Calculated properties

1. gas-phase dissociative ionization e⁻ + NiCl2(OMe2) → NiCl(OMe2)⁺ + Cl + 2 e⁻: CCSD(T)//ωB97X-D3(BJ) (remark: not checked against measurements) thermochemical threshold energy at 0 K 10.96 eV
2. gas-phase ion-pair formation e⁻ + TeMe(NEt2) → TeMe⁻ + NEt2⁺ (rearranged) + e⁻: CCSD(T)//ωB97X-D3(BJ) (remark: not checked against measurements) thermochemical threshold energy at 0 K 5.18 eV
3. gas-phase ion-pair formation e⁻ + Co(CO)2(NO)(NMe3) → Co(CO)2(NMe3)⁺ + NO⁻ + e⁻: B2GP-PLYP-D3(BJ)//ωB97X-D3(BJ) (remark: not checked against measurements) thermochemical threshold energy at 0 K 7.31 eV
4. gas-phase ion-pair formation e⁻ + Co(EtCp)(OH) → Co(EtCp)⁺ + OH⁻ + e⁻: PBE0-D3(BJ)//ωB97X-D3(BJ) (remark: not checked against measurements) thermochemical threshold energy at 0 K 9.03 eV
5. gas-phase dissociative electron attachment e⁻ + La(OH)(OEt)2 → La(OH)(OEt)⁻ + OEt: B2GP-PLYP-D3(BJ)//ωB97X-D3(BJ) (remark: not checked against measurements; a structure keeps a stray imaginary mode) thermochemical threshold energy at 0 K 4.03 eV
6. SiH3⁺ + Mn(CO)4 + 2e⁻ fragmentation channel of gas-phase Mn(SiH3)(CO)4 under electron impact: B2GP-PLYP-D3(BJ)//ωB97X-D3(BJ) (remark: not checked against measurements; a ground state's spin is unsure; spin-contaminated) thermochemical threshold energy at 0 K 11.04 eV
7. the gas-phase dissociative ionization e⁻ + Ru(NH2)(hfac)(CO)2 → Ru(hfac)(CO)2⁺ + NH2 + 2 e⁻, hfac: hexafluoroacetylacetonato: ωB97M-V//ωB97X-D3(BJ) (remark: not checked against measurements) thermochemical threshold energy at 0 K 10.49 eV
8. gas-phase ion-pair formation e⁻ + Rh(NMe2) → Rh⁻ + NMe2⁺ (rearranged) + e⁻: PBE0-D3(BJ)//ωB97X-D3(BJ) (remark: not checked against measurements; an atom's spin-orbit lowering may be too small) thermochemical threshold energy at 0 K 7.10 eV
9. the gas-phase dissociative ionization e⁻ + SnMe(OMe)2 → Sn(OMe)2 + CH3⁺ + 2 e⁻: CCSD(T)//ωB97X-D3(BJ) (remark: not checked against measurements) thermochemical threshold energy at 0 K 10.54 eV
10. NCO⁻ formation from gaseous As(NCO)$_3$ by electron-induced ion-pair dissociation, leaving As(NCO)$_2$⁺: CCSD(T)//ωB97X-D3(BJ) (remark: not checked against measurements) thermochemical threshold energy at 0 K 7.80 eV
11. gas-phase dissociative electron attachment e⁻ + LaCl2(OtBu) → LaCl(OtBu)⁻ + Cl: CCSD(T)//ωB97X-D3(BJ) (remark: not checked against measurements) thermochemical threshold energy at 0 K 4.13 eV
12. gas-phase dissociative ionization e⁻ + AlMe2(iPr-amd) → AlMe2⁺ + iPr-amd + 2 e⁻, iPr-amd: N,N'-diisopropylacetamidinato: B2GP-PLYP-D3(BJ)//ωB97X-D3(BJ) (remark: not checked against measurements) thermochemical threshold energy at 0 K 11.46 eV
13. the gas-phase dissociative electron attachment e⁻ + Ni(CO)3(PH3) → Ni(CO)3⁻ + PH3: CCSD(T)//ωB97X-D3(BJ) (remark: not checked against measurements; some of this molecule's thresholds have a large triples correction) thermochemical threshold energy at 0 K 0.06 eV
14. gas-phase dissociative ionization e⁻ + Nb(O)HEt2 → Nb(O)Et2 + H⁺ + 2 e⁻: ωB97M-V//ωB97X-D3(BJ) (remark: not checked against measurements) thermochemical threshold energy at 0 K 16.47 eV
15. gas-phase dissociative ionization e⁻ + Al(NMe2) → Al + NMe2⁺ (rearranged) + 2 e⁻: PBE0-D3(BJ)//ωB97X-D3(BJ) (remark: not checked against measurements) thermochemical threshold energy at 0 K 9.49 eV
16. gas-phase dissociative ionization e⁻ + GaCl2(OiPr) → GaCl(OiPr) + Cl⁺ + 2 e⁻: CCSD(T)//ωB97X-D3(BJ) (remark: not checked against measurements) thermochemical threshold energy at 0 K 17.17 eV
17. gas-phase dissociative ionization e⁻ + SeCl(OtBu) → Se(OtBu) + Cl⁺ + 2 e⁻: ωB97M-V//ωB97X-D3(BJ) (remark: not checked against measurements) thermochemical threshold energy at 0 K 15.61 eV
18. gas-phase ion-pair formation e⁻ + SeH(OSiMe3) → Se(OSiMe3)⁺ + H⁻ + e⁻: PBE0-D3(BJ)//ωB97X-D3(BJ) (remark: not checked against measurements) thermochemical threshold energy at 0 K 10.26 eV
19. gas-phase ion-pair formation e⁻ + Nb(OEt)2 → Nb(OEt)⁺ + OEt⁻ + e⁻: CCSD(T)//ωB97X-D3(BJ) (remark: not checked against measurements) thermochemical threshold energy at 0 K 9.67 eV
20. the gas-phase ion-pair formation e⁻ + Co(CO)2(NO)(NMe3) → Co(CO)(NO)(NMe3)⁻ + CO⁺ + e⁻: PBE0-D3(BJ)//ωB97X-D3(BJ) (remark: not checked against measurements) thermochemical threshold energy at 0 K 14.86 eV
21. gas-phase dissociative electron attachment e⁻ + SbCl3(OMe2) → SbCl2(OMe2)⁻ (as loosely held pieces) + Cl: PBE0-D3(BJ)//ωB97X-D3(BJ) (remark: not checked against measurements; a ground state's spin is unsure) thermochemical threshold energy at 0 K 1.64 eV
22. gas-phase ion-pair formation e⁻ + CoCp(PMe3) → Co(PMe3)⁺ + Cp⁻ + e⁻: ωB97M-V//ωB97X-D3(BJ) (remark: not checked against measurements) thermochemical threshold energy at 0 K 7.30 eV
23. gas-phase dissociative ionization e⁻ + 1,2,4,5-C6H2F4 → C6HF4 (SMILES Fc1[c]c(F)c(F)cc1F) + H⁺ + 2 e⁻, parent molecule: 1,2,4,5-tetrafluorobenzene: CCSD(T)//ωB97X-D3(BJ) thermochemical threshold energy at 0 K 18.65 eV
24. gas-phase dissociative ionization e⁻ + BMe2(OPh) → BMe2⁺ + OPh + 2 e⁻: r2SCAN-D4//ωB97X-D3(BJ) (remark: not checked against measurements) thermochemical threshold energy at 0 K 10.82 eV